DFT results

- Sr₃(BO₃)₂ (space group C2/m, no. 12): r²SCAN+U, at the ground state's structure Eu²⁺ 5d level depth below the CBM (est.) 0.37 eV
- larnite (Ca₂SiO₄), site: Ca1: r²SCAN+U, at the ground state's structure Eu²⁺ 5d level depth below the CBM (est.) 0.56 eV